| Compound | Space group | Theory | Remark | Result |
|---|---|---|---|---|
| MgV4Sb2(PO4)6 | C2, No. 5 | r2SCAN+U | - | formation energy -2.4 eV atom⁻¹ |
| HfTiB3 | Cmcm, No. 63 | r2SCAN meta-GGA | - | density of states at the Fermi level with spin-orbit coupling 0.35 per eV per atom; cohesive energy including spin-orbit coupling 6.79 eV atom⁻¹ |
| Sn3GeS6 | P21/m, No. 11 | r2SCAN+rVV10 shifted to the HSE06 gap | - | n(589 nm) at 35° from c 3.03; real part of the refractive index at 589 nm with the electric field 19° off the a axis 3.34; real part of the refractive index for E ∥ b at 589 nm 3.33 |
| Ca6Mg2N | Fm-3m | r2SCAN meta-GGA | metallic, and in good metals electrons carry most of the heat | Pugh's ratio B/G 1.90; vl 5.13 km s⁻¹; shear wave velocity 2.85 km s⁻¹; mean sound velocity vm 3.17 km s⁻¹; θD 303 K; κ_min 0.62 W/m·K |
| La2Pt3CuGe4 | P-4m2, No. 115 | r2SCAN meta-GGA | - | magnitude of e²qQ/h at the Cu site 1.68 MHz; highest NQR transition frequency for Cu 0.842 MHz |
| Ca2Rh4GaAs3 | P-4m2, No. 115 | r2SCAN meta-GGA | - | average Bader volume per Ca atom 13.2 Å³; average Bader volume per Rh atom 19.8 Å³; average Bader volume per Ga atom 14.4 Å³; average Bader volume per As atom 18.9 Å³ |
| Ra2PtPuO6 | Fm-3m | r2SCAN meta-GGA | - | energy offset ΔE to the next same-spin valence band 0.00 eV |
| Rb2NaTl3Cl6 | C2/m | r2SCAN+rVV10 | - | electron effective mass mn* (density of states) 0.52 mₑ; effective density of states for electrons at T = 300 K 9.4e+18 cm⁻³; energy difference between the first and second conduction bands 0.63 eV; effective mass of holes 3.5 mₑ; m*_DOS,h 8.2 mₑ; effective density of states at the valence band edge at 300 K 5.9e+20 cm⁻³ |
| PbNiPuO6 | P-31c | r2SCAN+U | - | volume 13 A^3/atom |
| CsPbCuF6 | C2/m, No. 12 | r2SCAN+U | - | nearest-neighbour Cu–F distance 1.86 Å; nearest-neighbour Pb–F distance 2.07 Å; nearest-neighbour Cs–F distance 2.97 Å |
| HgGa2TeS3 | P1, No. 1 | r2SCAN+rVV10 | - | number of electrons in occupied 5d states per Hg atom 9.9; occupied Hg 5d band center relative to the valence band maximum -6.43 eV; number of electrons in occupied 4s states per Ga atom 1.0; occupied Ga 4s band center relative to the valence band maximum -7.45 eV; number of electrons in occupied 4p states per Ga atom 1.8; number of electrons in occupied 5s states per Te atom 1.7 |
| Y4ScSe4 | I4/m, No. 87 | r2SCAN meta-GGA | - | average Bader volume per Y atom 19.4 Å³; average Bader volume per Sc atom 20.0 Å³; average Bader volume per Se atom 31.3 Å³ |
| Gd2PdPt3Sn2 | P3m1 | r2SCAN meta-GGA | - | nearest-neighbour Pt–Sn distance 2.73 Å; nearest-neighbour Pd–Sn distance 2.75 Å; nearest-neighbour Gd–Pt distance 3.00 Å |
| CsLiFeCl4 | P-1, No. 2 | r2SCAN+U+rVV10 shifted to the HSE06 gap | - | optical absorption edge at 1 μm⁻¹ (direct transitions only) 4.19 eV; computed absorption onset energy minus bandgap 0.25 eV; optical absorption edge at 10 μm⁻¹ (direct transitions only) 5.18 eV; direct optical absorption coefficient α at λ = 589 nm 0.00 per μm; theoretical maximum power conversion efficiency of a 0.5 μm thick solar cell from direct absorption 0.0 % |
| YHf2Ru3 | P4/mmm, No. 123 | r2SCAN meta-GGA | - | C11 342 GPa; C12 96.4 GPa; C13 92.3 GPa; C33 322 GPa; C44 67.9 GPa; C66 69.8 GPa |
| K3AlSe3 | P21/c, No. 14 | r2SCAN+rVV10 shifted to the HSE06 gap | - | long-wavelength refractive index 1.97; high-frequency dielectric constant ε∞ 3.89; n(589 nm) 2.05; long-wavelength birefringence 0.025; refractive-index anisotropy at 589 nm 0.030; Abbe no. 18 |
| Tm2Zn17 | R-3m, No. 166 | r2SCAN meta-GGA | - | unscreened plasma frequency 4.38 eV; Fermi velocity vF (rms) 7.44 ×10⁵ m/s; electrical resistivity times electron MFP 20.0 ×10⁻¹⁶ Ω m²; smallest principal plasma frequency 4.32 eV; ħω_p (max) 4.49 eV; electrical resistivity times electron mean free path (ρ·λ) for transport along the best axis 19.6 ×10⁻¹⁶ Ω m² |
| Ca3Ni4Cu4 | I-43m, No. 217 | r2SCAN meta-GGA | - | Fermi-level density of states 0.18 per eV per atom |
| RbAgCoCl6 | C2 | r2SCAN+U+rVV10 | - | average electron effective mass 18.00 mₑ |
| CaAu3Al2 | Pnma | r2SCAN meta-GGA | - | unscreened plasma frequency 3.48 eV; Fermi velocity vF (rms) 4.98 ×10⁵ m/s; electrical resistivity times electron MFP 21.9 ×10⁻¹⁶ Ω m²; smallest principal plasma frequency 3.33 eV; ħω_p (max) 3.58 eV; electrical resistivity times electron mean free path (ρ·λ) for transport along the best axis 20.9 ×10⁻¹⁶ Ω m² |
| Ba3Mg2PuO9 | P-3m1, No. 164 | r2SCAN meta-GGA | - | Pu-site μ_spin magnitude (incl. SOC) 1.07 Bohr magnetons; total spin magnetic moment with spin-orbit coupling 1.00 μB per formula unit |
| La2RuIr3 | P63/mmc, No. 194 | r2SCAN meta-GGA | - | interband imaginary permittivity ε″ at 3 eV 21; interband imaginary permittivity ε″ at 5 eV 10 |
| beta-glycine (C2H5O2N) | P21 | r2SCAN + spin-orbit coupling | - | spin splitting of the valence band 3 meV; spin-orbit-induced spin splitting in the conduction band 0.00 meV |
| Fe2PdBr8 | C2/m, No. 12 | r2SCAN+U+rVV10 | - | ⟨q_Bader⟩(Fe) 1.40 e; ⟨q_Bader⟩(Pd) 0.51 e; ⟨q_Bader⟩(Br) -0.41 e |